Simulation summary

Task: estimate the r2SCAN result for the (210) WBe<sub>12</sub> surface (I4/mmm).
Answer: E<sub>surf</sub> 2.57 J/m²

Task: estimate the r2SCAN result for the (103) SrAg<sub>2</sub>Sn<sub>2</sub> surface (I4/mmm).
Answer: vacuum work function 3.84 eV